DFT results

HISS+SOC run on WMoS3Se [Pmc21], sheet, 2 layers (remark: doubtful) finished: EA = 4.58 eV
r2SCAN meta-GGA run on SrRh2O6 [P-31m], (11-20) surface, t_film = 10.4 Å finished: EA = 5.70 eV
r2SCAN meta-GGA run on VAlO3 [P2_1/m], (100) surface, t_film = 14.7 Å (remark: not the ground state) finished: EA = 4.13 eV
vdW-DF-C09 run on TlCdSb, film with its surfaces parallel to the (010) planes, t ≈ 10 Å, outermost Tl atoms replaced with In finished: EA = 3.92 eV
MVS run on Bi4Sb2SeTe8, ultrathin sheet finished: EA = 4.08 eV
DFT (PBEsol) run on BaSrCa2Sb2O [I4mm], (100) surface, 4.8 Å film finished: EA = 1.66 eV
mTASK run on KBiO2 [C2/c], (100) surface, t_film = 6.4 Å finished: EA = 0.85 eV
r2SCAN meta-GGA run on Cu2ZnO3 [Pmmn], (100) surface, 3.9 Å film finished: EA = 5.29 eV
WC run on In5NP3As [R3m], (11-20) surface, t_film = 8.1 Å finished: EA = 4.27 eV
DFT (PBEsol) run on ordered Sn0.8Ge0.2Te [R-3m], (11-20) surface, t_film = 6.6 Å (remark: doubtful: the cells may differ in a second way, such as a distortion that only some of them made, so their differences needn't come from the stated change) finished: EA = 4.32 eV
r2SCAN meta-GGA run on Fr3FeF6 [Fm-3m], (110) surface, t_film = 6.8 Å finished: EA = 2.54 eV
vdW-DF2 run on YO2 [C2/m], (010) surface, t_film = 9.3 Å finished: EA = 2.31 eV
DFT (PBEsol) run on Na2LiCoH6 [P-3m1], (11-20) surface, t_film = 5.0 Å finished: EA = 2.11 eV
r2SCAN meta-GGA run on GaTaO4 [I41md], (100) surface, 9.8 Å film finished: EA = 5.32 eV
HLE17 run on ordered Mg0.5Zn0.5Se [Pmn2_1], (100) surface, t_film = 4.1 Å finished: EA = 3.86 eV
HSE06 hybrid DFT run on Mo4AlS8 [I-4m2], (001) surface, t_film = 14.5 Å (remark: doubtful) finished: EA = 5.12 eV
AM05 run on Cs2In2As2O [C2/m], (010) surface, 8.7 Å film finished: EA = 2.49 eV
TASK run on MgSeO3 [Pnma], (100) surface, 8.8 Å film finished: EA = 2.35 eV
HSE06 hybrid DFT run on In6HgTe4 [P-1], (110) surface, 8.1 Å film (remark: doubtful: this k-mesh is coarse for a metal) finished: EA = 3.91 eV
HSE03 run on Sb2SSe2 [R3m], ultrathin sheet, 1-layer-thick film (remark: doubtful) finished: EA = 5.08 eV
HSE12s run on AlB2PAs2 [Imm2], (100) surface, t_film = 5.3 Å finished: EA = 5.60 eV
r2SCAN meta-GGA run on ordered W0.5Mo0.5SeTe, neutral W-on-Mo antisite in a sheet, simulation box of 36 atoms finished: EA = 3.90 eV
r2SCAN meta-GGA run on ordered In0.8Ga0.2As [R3m], (11-20) surface, t_film = 8.5 Å finished: EA = 3.95 eV
TASK run on Li2Ba2SbBi [P-6m2], (11-20) surface, 9.8 Å film finished: EA = 1.08 eV
DFT-LDA run on PtTeSe4 [P-1], ultrathin sheet, number of layers: 2 finished: EA = 5.01 eV
WC run on Ga4BNP4 [Cm], (010) surface, t_film = 5.4 Å finished: EA = 4.94 eV
optPBE-vdW run on Na2CrO4 (disodium chromate) [I-42m], (100) surface, t_film = 8.3 Å finished: EA = 4.31 eV
r2SCAN meta-GGA run on MgPb2SSe2 [Imm2], (010) surface, t_film = 5.9 Å finished: EA = 3.04 eV
WC run on YAsSe [Pnma], (010) surface, t_film = 7.7 Å finished: EA = 4.69 eV
rSCAN run on Sr2ZnNAs [P21/m], (100) surface, 19.5 Å film finished: EA = 1.54 eV
DFT (PBEsol) run on Cs2GeCl4Br2 [I4/mmm], (100) surface, t_film = 11.1 Å finished: EA = 4.98 eV
HSE06 hybrid DFT run on ordered Hg0.6Zn0.4Te [C2], (100) surface, t_film = 10.0 Å finished: EA = 3.82 eV